Calculated properties

According to r²SCAN+DMFT at 600 K, tetragonal As2O6Rh in No. 136 (remark: with mostly assumed scattering) has a κ_e(600 K) from paramagnetic DMFT of 14.8 W/m·K.
At the r²SCAN+DMFT at 600 K with a fixed double counting level, D019 Fe3Sn shows a κ_e(600 K) from paramagnetic DMFT of 10.1 W/m·K.
At the r²SCAN+DMFT at 600 K level, NdNiO2 in P4/mmm (remark: with mostly assumed scattering) shows a κ_e(600 K) from paramagnetic DMFT of 5.2 W/m·K.
According to r²SCAN+DMFT at 600 K with a fixed double counting, orthorhombic CoGa5Sc3 in No. 38 (remark: with mostly assumed scattering) has a κ_e(600 K) from paramagnetic DMFT of 12.2 W/m·K.
At the r²SCAN+DMFT at 600 K with a fixed double counting level, orthorhombic Co2Ge in No. 62 (remark: with mostly assumed scattering) shows a κ_e(600 K) from paramagnetic DMFT of 15.3 W/m·K.
According to r²SCAN+DMFT at 600 K with a fixed double counting, C15b Ni5Zr (remark: with mostly assumed scattering) has a κ_e(600 K) from paramagnetic DMFT of 22.0 W/m·K.
According to r²SCAN+DMFT at 600 K with a fixed double counting, cubic Fe2Ga3Ge in No. 227 (remark: with mostly assumed scattering) has a κ_e(600 K) from paramagnetic DMFT of 10.4 W/m·K.
At the r²SCAN+DMFT at 600 K level, PdCrO2 in R-3m (remark: with mostly assumed scattering) shows a κ_e(600 K) from paramagnetic DMFT of 19.2 W/m·K and a DMFT-calculated S²/ρ in the PM phase at 600 K of 4.8 μW/(cm K²).
At the r²SCAN+DMFT at 600 K with J = 0.3 eV and a fixed double counting level, tetragonal Al4FeMn in No. 123 (j: 0.3, double counting: fixed, bands: r2scan, kelvin: 600) (remark: with mostly assumed scattering) shows a κ_e(600 K) from paramagnetic DMFT of 6.0 W/m·K.
According to r²SCAN+DMFT at 600 K with a fixed double counting, tetragonal Al2Cr3Mn in No. 99 (remark: with mostly assumed scattering) has a κ_e(600 K) from paramagnetic DMFT of 14.8 W/m·K.
At the r²SCAN+DMFT at 600 K level, TiTa2O6 in P-1 (remark: with mostly assumed scattering) shows a κ_e(600 K) from paramagnetic DMFT of 1.4 W/m·K.
At the r²SCAN+DMFT at 600 K with a fixed double counting level, rhombohedral Ni6Rh7 in No. 166 (remark: with mostly assumed scattering) shows a κ_e(600 K) from paramagnetic DMFT of 39.8 W/m·K.
At the r²SCAN+DMFT at 600 K with a fixed double counting level, hexagonal IrMn3Nb2 in No. 194 (remark: with mostly assumed scattering) shows a κ_e(600 K) from paramagnetic DMFT of 18.3 W/m·K.
At the r²SCAN+DMFT at 600 K with a fixed double counting level, ThCo2Ge2 in I4/mmm (remark: with mostly assumed scattering) shows a κ_e(600 K) from paramagnetic DMFT of 27.8 W/m·K.
According to r²SCAN+DMFT at 600 K with a fixed double counting, orthorhombic CoSiZr in No. 62 (remark: with mostly assumed scattering) has a κ_e(600 K) from paramagnetic DMFT of 12.1 W/m·K.
At the r²SCAN+DMFT at 600 K with a fixed double counting level, cubic MnPt7 in No. 225 (remark: with mostly assumed scattering) shows a κ_e(600 K) from paramagnetic DMFT of 99.9 W/m·K.